Calculated properties

| compound | symmetry | case | method | remark | result |
|---|---|---|---|---|---|
| MgCd | P4/mmm | - | DFT-PBEsol | - | shear modulus 15 GPa; Young's modulus 41 GPa |
| intermetallic Co4RhIr | P4/mmm | - | DFT-r2SCAN | - | mean linear thermal expansion at 300 K in the full quasi-harmonic approximation by r2SCAN 8.1 10⁻⁶/K; share of the positive part of the expansion at 300 K that modes with a negative Grüneisen parameter cancel, by r2SCAN 2 %; thermal stress on silicon for each kelvin (from the expansion by r2SCAN) 1.83 MPa/K |
| MnFeRu2Ga2 | P-3m1 | (01-12) surface | DFT-r2SCAN | - | work function 4.7 eV |
| Pt4Ge3Sb2Te3 | P-1 | - | DFT-HSE06 | without spin-orbit coupling | calculated band gap 0.0 eV |